DFT results

BaMgPdAl (R3m), (112̄0) facet, 11.2 Å film
functional: r2SCAN meta-GGA
density of states within about 0.2 eV of the Fermi level: 0.721 states/eV per atom

La₃IrPt₂ (C2/m), (100) facet, 20.6 Å film
functional: r2SCAN meta-GGA
density of states within about 0.2 eV of the Fermi level: 0.630 states/eV per atom

SrMg2Y (P4/mmm), (110) surface, 8.4 Å film
functional: TASK
density of states within about 0.2 eV of the Fermi level: 1.119 states/eV per atom

Hf₄ZrC₅ (I4/m), (110) facet, 20.7 Å film
functional: SG4
density of states within about 0.2 eV of the Fermi level: 0.131 states/eV per atom

MgVRu₂ (P4/mmm), (110) facet, 4.2 Å film
functional: HSE06 hybrid DFT
density of states within about 0.2 eV of the Fermi level: 0.614 states/eV per atom

W4B3, (010) film, about 8 Å thick, with Mo for the outermost W
functional: HSE06 hybrid DFT
density of states within about 0.2 eV of the Fermi level: 0.437 states/eV per atom

PdAu₄Ag₄ (I4/mmm), (100) facet, 8.6 Å film
functional: MS0
remark: doubtful
density of states within about 0.2 eV of the Fermi level: 0.362 states/eV per atom

InBP₂ (P3m1)
functional: r2SCAN+SOC
density of states within about 0.2 eV of the Fermi level: 0.096 states/eV per atom

YCoRuGe₂ (I4̄m2)
functional: rev-vdW-DF2
density of states within about 0.2 eV of the Fermi level: 0.433 states/eV per atom

Hf₆NiSe₂ (P6̄2m), (101̄0) facet, 19.0 Å film
functional: BLYP
density of states within about 0.2 eV of the Fermi level: 0.819 states/eV per atom

MgPt2In (I4/mmm), (100) surface, 10.4 Å film
functional: HSE06 hybrid DFT
density of states within about 0.2 eV of the Fermi level: 0.324 states/eV per atom

TiTaNbRh (F4̄3m)
functional: DFT (PBEsol)
density of states within about 0.2 eV of the Fermi level: 0.859 states/eV per atom
mean Fermi velocity: 3.081 10⁵ m/s
shear modulus (Hill average): 79.15 GPa
Young's modulus (Hill average): 210.4 GPa
elastic constant C11: 340.8 GPa
elastic constant C12: 137.6 GPa